rhombohedral La₂Rh₃Zn in R3̄m, rhombohedral, Cu at the Zn position, 1 in 4
functional: DFT (r2SCAN)
substitution energy: 0.65 eV

monoclinic As2Se3 in P21/c, Si substituting for As (site 2 of 2), 1 in 16
functional: DFT (LDA)
remark: doubtful: it relaxed to a cell whose proportions differ from the given one's by over 8%
substitution energy: 0.10 eV